## hexagonal Laves phase NbFe2, -4.5% biaxial strain in the (0001) plane, other dimensions held
SevenNet-0 (machine-learned potential) results
strain-induced change in total energy: 63.85 meV atom⁻¹
average in-plane stress (tensile positive): -21.48 GPa

## rutile MgF2, +0.8% biaxial strain in the (001) plane
DFT-PBE results
strain-induced change in total energy: 0.477 meV atom⁻¹
average in-plane stress (tensile positive): 1.364 GPa

## Cd2ZnSeTe2 (Imm2, orthorhombic), +1% biaxial strain in the (100) plane
SevenNet-0 (machine-learned potential) results
strain-induced change in total energy: 1.179 meV atom⁻¹
average in-plane stress (tensile positive): 0.585 GPa

## Hf5ZrN6 (P2/m), +2% biaxial strain in the (001) plane, other dimensions held
PET-OMat-S (machine-learned potential) results
strain-induced change in total energy: 15.89 meV atom⁻¹
average in-plane stress (tensile positive): 10.39 GPa